Computed values

TASK on r2SCAN+rVV10 geometries run on short-circuited W(110)/Pca2_1-Hf0.5Zr0.5O2(001)/W(110) heterostructure, 8 cation planes thick, ordered alloy, bcc W strained to fit the film, abrupt single-domain model, polarization counted from cubic fluorite, with Nb in place of all the outermost cations and 1/2 O added for each outermost cation at its top interface (remark: not checked against measurements) finished: polarisation-induced change in mean electron barrier Δφ_n (both interfaces, up state minus down state) = -0.31 eV